Calculated properties

rocksalt MgO with 2 Mg replaced by Ca in a supercell of 16 formula units, one quasi-random cell, stress-free by r²SCAN+rVV10 (remark: not checked against measurements) → energy relative to 0.875 rock-salt MgO + 0.125 rock-salt CaO 109.6 meV per formula unit